MACE-MPA-0 (machine-learned potential) gives Bi3SbY4 (P2/c, #13) a Hill-averaged shear modulus GH of 31.09 GPa, an E_VRH of 78.00 GPa and a polycrystalline Poisson's ratio ν (Hill average) of 0.254. MACE-MPA-0 (machine-learned potential) predicts that Pd2Zn5 (P4/mbm) has a Hill-averaged shear modulus GH of 39.17 GPa, an E_VRH of 104.0 GPa, a second-order elastic constant C11 of 167.6 GPa, a second-order elastic constant C12 of 75.69 GPa, a second-order elastic constant C13 of 56.77 GPa and a second-order elastic constant C33 of 193.9 GPa. SevenNet-l3i5 (machine-learned potential) predicts that AgAu3Cr2Pd2 (Fmmm, #69) has a Hill-averaged shear modulus GH of 38.60 GPa, an E_VRH of 105.7 GPa, a highest phonon frequency at q = 0 for the cell used in the calculation of 193.7 cm-1, an energy of mixing ΔE_mix (reference states: CrPdAu2 and CrPdAg2, both in space group P4/mmm) of -12.86 meV per atom, a polycrystalline Poisson's ratio ν (Hill average) of 0.369 and a longitudinal sound speed in the polycrystalline material of 3.848 km/s. SevenNet-l3i5 (machine-learned potential) gives ordered Ta0.5Nb0.5N (Imm2, #44) a Hill-averaged shear modulus GH of 152.2 GPa, an E_VRH of 387.0 GPa, a polycrystalline Poisson's ratio ν (Hill average) of 0.272, a longitudinal sound speed in the polycrystalline material of 6.527 km/s, a transverse wave speed cT in a polycrystalline solid of 3.655 km/s and a Debye temperature (elastic) of 544.6 K. Stillinger-Weber (force field) gives S2SeTe2Zn5 (Cm, #8) a Hill-averaged shear modulus GH of 34.19 GPa, an E_VRH of 90.27 GPa, a polycrystalline Poisson's ratio ν (Hill average) of 0.320, a longitudinal sound speed in the polycrystalline material of 5.063 km/s, a transverse wave speed cT in a polycrystalline solid of 2.604 km/s and a Debye temperature (elastic) of 301.5 K. PET-OMAD-S (machine-learned potential) predicts that Hf2N8Ti5Zr (R3m, #160) has a Hill-averaged shear modulus GH of 149.6 GPa, an E_VRH of 375.1 GPa, a second-order elastic constant C11 of 441.7 GPa, a second-order elastic constant C12 of 131.7 GPa, a second-order elastic constant C13 of 186.1 GPa and a second-order elastic constant C33 of 393.8 GPa. PET-OMAD-S (machine-learned potential) predicts that Ga2In4P5Sb (C2, #5) has a Hill-averaged shear modulus GH of 30.50 GPa, an E_VRH of 78.80 GPa, a highest phonon frequency at q = 0 for the cell used in the calculation of 340.0 cm-1, an energy of mixing ΔE_mix (reference states: In2GaP3 and In2GaSb3, both in space group P-4m2) of 25.13 meV per atom, a polycrystalline Poisson's ratio ν (Hill average) of 0.292 and a Vickers hardness HV from an empirical formula of 4.605 GPa. PET-OMat-S (machine-learned potential) predicts that AsCNbZr (P-3m1, #164) has a Hill-averaged shear modulus GH of 109.6 GPa, an E_VRH of 273.2 GPa, a second-order elastic constant C11 of 290.3 GPa, a second-order elastic constant C12 of 101.1 GPa, a second-order elastic constant C13 of 129.9 GPa and a second-order elastic constant C33 of 318.7 GPa. r²SCAN gives CdHgMgS4Zn (I-4, #82) a Hill-averaged shear modulus GH of 21.10 GPa, an E_VRH of 57.03 GPa, a highest phonon frequency at q = 0 for the cell used in the calculation of 351.9 cm-1, a polycrystalline Poisson's ratio ν (Hill average) of 0.352, a longitudinal sound speed in the polycrystalline material of 4.409 km/s and a transverse wave speed cT in a polycrystalline solid of 2.109 km/s. SevenNet-0 (machine-learned potential) gives Ag2Ca3F8 (P2/m, #10) a Hill-averaged shear modulus GH of 10.13 GPa, an E_VRH of 27.82 GPa, a polycrystalline Poisson's ratio ν (Hill average) of 0.373, a longitudinal sound speed in the polycrystalline material of 3.903 km/s, a transverse wave speed cT in a polycrystalline solid of 1.755 km/s and a Debye temperature (elastic) of 221.1 K. SevenNet-l3i5 (machine-learned potential) gives S3SrY2 (P-3m1, #164) a Hill-averaged shear modulus GH of 32.26 GPa, an E_VRH of 84.62 GPa, a second-order elastic constant C11 of 112.8 GPa, a second-order elastic constant C12 of 47.74 GPa, a second-order elastic constant C13 of 60.63 GPa and a second-order elastic constant C33 of 110.4 GPa. SevenNet-0 (machine-learned potential) gives AuTaZn2 (Cmmm, #65) a Hill-averaged shear modulus GH of 17.42 GPa, an E_VRH of 50.56 GPa, a polycrystalline Poisson's ratio ν (Hill average) of 0.451, a longitudinal sound speed in the polycrystalline material of 3.860 km/s, a transverse wave speed cT in a polycrystalline solid of 1.151 km/s and a Debye temperature (elastic) of 154.8 K. PET-OMat-S+D3(BJ) (machine-learned potential) gives BeMg5S3Te3 (Cm, #8) a Hill-averaged shear modulus GH of 15.87 GPa, an E_VRH of 42.73 GPa, a highest phonon frequency at q = 0 for the cell used in the calculation of 557.4 cm-1, a polycrystalline Poisson's ratio ν (Hill average) of 0.346, a longitudinal sound speed in the polycrystalline material of 4.476 km/s and a transverse wave speed cT in a polycrystalline solid of 2.170 km/s. MACE-MPA-0 (machine-learned potential) gives Ag4AlCdIn2La2 (P4mm, #99) a Hill-averaged shear modulus GH of 9.32 GPa, an E_VRH of 26.58 GPa, a highest phonon frequency at q = 0 for the cell used in the calculation of 246.9 cm-1, a polycrystalline Poisson's ratio ν (Hill average) of 0.426, a longitudinal sound speed in the polycrystalline material of 3.137 km/s and a transverse wave speed cT in a polycrystalline solid of 1.127 km/s. SevenNet-0 (machine-learned potential) predicts that Ba2BiO2ScTe3 (Cm, #8) has a Hill-averaged shear modulus GH of 13.89 GPa, an E_VRH of 35.68 GPa, a highest phonon frequency at q = 0 for the cell used in the calculation of 679.1 cm-1, an energy of mixing ΔE_mix (reference states: Ba2Bi2O2Te3 and Ba2Sc2O2Te3, both in space group C2/m) of 5.444 meV per atom, a polycrystalline Poisson's ratio ν (Hill average) of 0.284 and a longitudinal sound speed in the polycrystalline material of 2.783 km/s. SevenNet-l3i5 (machine-learned potential) gives As2Ga3P (C2/m, #12) a Hill-averaged shear modulus GH of 27.80 GPa, an E_VRH of 74.15 GPa, a polycrystalline Poisson's ratio ν (Hill average) of 0.334, a longitudinal sound speed in the polycrystalline material of 4.383 km/s, a transverse wave speed cT in a polycrystalline solid of 2.190 km/s and a Debye temperature (elastic) of 276.0 K. PET-OMat-S (machine-learned potential) gives BaPdIn (P213) a Hill-averaged shear modulus GH of 9.26 GPa, an E_VRH of 25.52 GPa, a second-order elastic constant C11 of 47.20 GPa, a second-order elastic constant C12 of 28.86 GPa, a second-order elastic constant C44 of 9.32 GPa and a polycrystalline Poisson's ratio ν (Hill average) of 0.378. PET-MAD-S 1.6 (machine-learned potential) predicts that Bi3Nb12Sb (Fm-3, #202) has a Hill-averaged shear modulus GH of 78.84 GPa, an E_VRH of 199.9 GPa, a highest phonon frequency at q = 0 for the cell used in the calculation of 220.8 cm-1, an energy of mixing ΔE_mix (reference states: Nb3Bi and Nb3Sb, both in space group Pm-3n) of -0.957 meV per atom, a polycrystalline Poisson's ratio ν (Hill average) of 0.268 and a longitudinal sound speed in the polycrystalline material of 4.942 km/s. SevenNet-0 (machine-learned potential) gives CN2OZr4 (Cmmm, #65) a Hill-averaged shear modulus GH of 86.42 GPa, an E_VRH of 228.8 GPa, a highest phonon frequency at q = 0 for the cell used in the calculation of 534.1 cm-1, an energy of mixing ΔE_mix (reference states: Zr4C3O and Zr4N3O, both in space group Cmmm) of -35.08 meV per atom, a polycrystalline Poisson's ratio ν (Hill average) of 0.324 and a longitudinal sound speed in the polycrystalline material of 6.891 km/s. MACE-MPA-0 (machine-learned potential) gives HfGeO4 (P21212) a Hill-averaged shear modulus GH of 79.19 GPa, an E_VRH of 207.9 GPa, a polycrystalline Poisson's ratio ν (Hill average) of 0.313, a longitudinal sound speed in the polycrystalline material of 6.033 km/s, a transverse wave speed cT in a polycrystalline solid of 3.149 km/s and a Debye temperature (elastic) of 472.8 K. GGA-PBEsol predicts that silver thiogallate (P3m1, #156) has a Hill-averaged shear modulus GH of 27.22 GPa, an E_VRH of 74.01 GPa, a second-order elastic constant C11 of 122.9 GPa, a second-order elastic constant C12 of 60.11 GPa, a second-order elastic constant C13 of 61.29 GPa and a second-order elastic constant C33 of 194.7 GPa. In experiments on AgGaS2 (I-42d), the shear modulus is 19 GPa and the Young's modulus is 52 GPa. SevenNet-l3i5+D3(BJ) (machine-learned potential) predicts that CuF6Rh (P-31c, #163) has a Hill-averaged shear modulus GH of 22.98 GPa, an E_VRH of 57.29 GPa, a second-order elastic constant C11 of 58.83 GPa, a second-order elastic constant C12 of 17.59 GPa, a second-order elastic constant C13 of 27.88 GPa and a second-order elastic constant C33 of 84.55 GPa. PET-OMat-S (machine-learned potential) gives Tl2HfCl4I2 (C2/m) a Hill-averaged shear modulus GH of 3.83 GPa, an E_VRH of 10.03 GPa, a highest phonon frequency at q = 0 for the cell used in the calculation of 302.7 cm-1, a polycrystalline Poisson's ratio ν (Hill average) of 0.309, a longitudinal sound speed in the polycrystalline material of 1.644 km/s and a transverse wave speed cT in a polycrystalline solid of 0.865 km/s. r²SCAN gives Br5Cs2GeI (I4mm, #107) a Hill-averaged shear modulus GH of 6.17 GPa, an E_VRH of 15.64 GPa, a second-order elastic constant C11 of 20.18 GPa, a second-order elastic constant C12 of 5.03 GPa, a second-order elastic constant C13 of 8.71 GPa and a second-order elastic constant C33 of 15.32 GPa. GGA-PBEsol predicts that SrCa2NSb (P4/mmm) has a Hill-averaged shear modulus GH of 48.14 GPa, an E_VRH of 113.0 GPa, a second-order elastic constant C11 of 123.9 GPa, a second-order elastic constant C12 of 33.24 GPa, a second-order elastic constant C13 of 19.87 GPa and a second-order elastic constant C33 of 126.4 GPa. MACE-MPA-0+D3(BJ) (machine-learned potential) gives Ag2O14S3SeTa2 (Pm, #6) a Hill-averaged shear modulus GH of 24.49 GPa, an E_VRH of 59.13 GPa, a highest phonon frequency at q = 0 for the cell used in the calculation of 934.5 cm-1, an energy of mixing ΔE_mix (reference states: AgSe2TaO7 and AgS2TaO7, both in space group Cmcm) of 0.703 meV per atom and a polycrystalline Poisson's ratio ν (Hill average) of 0.207. MACE-MPA-0 (machine-learned potential) gives GeHf2SiTi (Cm, #8) a Hill-averaged shear modulus GH of 69.84 GPa, an E_VRH of 179.8 GPa, a highest phonon frequency at q = 0 for the cell used in the calculation of 396.5 cm-1, an energy of mixing ΔE_mix (reference states: Hf2TiSi2 and Hf2TiGe2, both in space group C2/m) of 4.689 meV per atom, a polycrystalline Poisson's ratio ν (Hill average) of 0.287 and a longitudinal sound speed in the polycrystalline material of 4.973 km/s. GGA-PBEsol predicts that Ba2O6SnTi (P4/mmm, #123) has a Hill-averaged shear modulus GH of 105.8 GPa, an E_VRH of 261.7 GPa, a second-order elastic constant C11 of 312.3 GPa, a second-order elastic constant C12 of 89.90 GPa, a second-order elastic constant C13 of 98.64 GPa and a second-order elastic constant C33 of 294.3 GPa. PET-OMAD-S (machine-learned potential) predicts that Na2CdSiSe2S2 (C2) has a Hill-averaged shear modulus GH of 14.69 GPa, an E_VRH of 37.71 GPa, a highest phonon frequency at q = 0 for the cell used in the calculation of 489.1 cm-1, an energy of mixing ΔE_mix (reference states: Na2CdSiSe4 and Na2CdSiS4, both in space group I-42m) of 3.459 meV per atom, a polycrystalline Poisson's ratio ν (Hill average) of 0.284 and a longitudinal sound speed in the polycrystalline material of 3.534 km/s. PET-MAD-S 1.6 (machine-learned potential) predicts that ZrWN2 (P-6) has a Hill-averaged shear modulus GH of 150.2 GPa, an E_VRH of 382.9 GPa, a second-order elastic constant C11 of 448.1 GPa, a second-order elastic constant C12 of 203.6 GPa, a second-order elastic constant C13 of 172.4 GPa and a second-order elastic constant C33 of 557.5 GPa. MACE-MPA-0 (machine-learned potential) predicts that NPdTi2 (R-3m, #166) has a Hill-averaged shear modulus GH of 63.62 GPa, an E_VRH of 167.5 GPa, a second-order elastic constant C11 of 242.7 GPa, a second-order elastic constant C12 of 75.98 GPa, a second-order elastic constant C13 of 107.1 GPa and a second-order elastic constant C33 of 323.7 GPa. GGA-PBEsol gives HgSTe3Zn3 (Amm2, #38) a Hill-averaged shear modulus GH of 21.92 GPa, an E_VRH of 57.69 GPa, a polycrystalline Poisson's ratio ν (Hill average) of 0.316, a longitudinal sound speed in the polycrystalline material of 3.623 km/s, a transverse wave speed cT in a polycrystalline solid of 1.879 km/s and a Debye temperature (elastic) of 208.3 K.